r2SCAN shifted to the HSE06 gap gives monoclinic ordered Na0.5Li0.5TlF4 (space group P2/m, No. 10) an onset of direct absorption at 1 per μm of 4.72 eV, a theoretical onset above band gap of 0.65 eV, an onset of direct absorption at 10 per μm of 5.01 eV, a direct absorption at 589 nm of 0.00 per μm and an efficiency of an ideal solar cell 0.5 μm thick by direct absorption of 0.0 %.